First-principles data

[DFT (r2SCAN)] oxygen vacancy with an added nitrogen atom near the interface of monoclinic HfO2(001) deposited on amorphous SiO2, d = 2.5 Å from interface 1 into m-HfO2 (remark: one site in one model; not checked against measurements): binding energy (positive if bound) relative to a free N atom (charge +2 before and after) = 2.25 eV, binding energy (positive if bound) relative to a free N atom (charge +1 before and after) = 3.93 eV, binding energy (positive if bound) relative to a free N atom (charge 0 before and after) = 5.71 eV, binding energy (positive if bound) relative to a free N atom (charge -1 before and after) = 9.18 eV, binding energy (positive if bound) relative to a free N atom (Fermi level at mid-gap of monoclinic HfO2) = 6.24 eV, binding energy (positive if bound) relative to a free N atom (Fermi level at the CBM of monoclinic HfO2) = 9.18 eV
[hybrid DFT (HSE06)] ZnO (zinc monoxide), In_Zn–V_O pair, spin magnetic moments of 0 and 1 μB in charge states +3 and +2, respectively, metastable in charge state +2 (remark: one charge is never the lowest (negative U); the pair isn't bound at some charges; such values missed their lab check): relaxation energy (charge +3, from the geometry of charge +2) = 1.42 eV
[DFT (PBEsol)] amorphous SiO2 surface model (OH coverage = 4.1 nm⁻²), band of the Si-O stretch of OH bonded to Si (the higher in wavenumber of 2 such; 2 modes per cell) at the reacting site after the step O-H* + SiMe3(NMe2) → O-SiMe2(NMe2)* + CH4, lateral cell size 1.5 nm² (remark: such values missed their lab check in r2SCAN+rVV10; one small patch, and a learned potential made the glass; the product may have lower forms): harmonic wavenumber (intensity-weighted mean) = 979 cm-1
[rev-vdW-DF2] CH4 adsorbed on Si-terminated PtSi(011) (axes b < a < c) precovered with 3.8 CH3 per nm², 1.58 nm² cell: net Bader charge on the adsorbate = -0.02 e, work function change on adsorption = 0.01 eV, highest harmonic wavenumber of the adsorbate = 3047 cm-1
[hybrid DFT (HSE06)] Sb_Si defect near the polar-face SiO2/4H-SiC interface, C-coordinated site (CN = 4) in 4H-SiC, d = 1.3 Å from interface 2, (000-1) C face in contact with SiO2 (remark: one site in one model; includes a wider rearrangement of the stack; not converged with the cell's size; this method missed its lab check): transition level above valence band of 4H-SiC (+1/-1) = 2.29 eV, transition level below conduction band of 4H-SiC (+1/-1) = 0.85 eV, transition level above valence band of amorphous SiO2 (+1/-1) = 4.66 eV, transition level below conduction band of amorphous SiO2 (+1/-1) = 2.82 eV
[DFT (r2SCAN)] α-aluminum(III) oxide [#167], Zn_Al–H_i pair, net magnetization 2 μB (q = +2), 1 μB (q = +1) (remark: it has rearranged away from the named sites; one charge would lose its carrier to a band): mass-weighted displacement ΔQ between the charge states (+2/+1) = 8.46 amu^½ Å, largest displacement of an atom between the charge states (+2/+1) = 1.01 Å
[rev-vdW-DF2 on r2SCAN+rVV10 geometries] amorphous Ga2O3, one Ar atom, at one cell's bottleneck, in a ring of 5 Ga and 5 O atoms, centred 1.12 Å from the nearest atom of the undisturbed glass, closest contact Ar to O 2.57 Å (remark: not checked against measurements; a learned potential made the glass; bonds of the glass change; a lower path may be missing): barrier to permeation (highest point of the easiest path through the glass, relative to the free gas) = 4.16 eV, barrier to diffusion (highest point of the easiest path through the glass, relative to the lowest site) = 2.57 eV
[DFT (r2SCAN)] interstitial H in a non-crystalline In-Sn-Zn mixed oxide (In:Sn:Zn = 1:1:1 by moles of metal), +1 charge state, hydroxyl O coordinated to Zn (2.16 Å), Sn (2.18 Å) and In (2.47 Å), H 2.46 Å from its second-nearest O (remark: a learned potential made the glass; this method's wavenumbers just missed their lab check): harmonic O-H stretch wavenumber = 3726 cm-1, O-H bond length = 0.967 Å, Bader charge of H = 0.56 e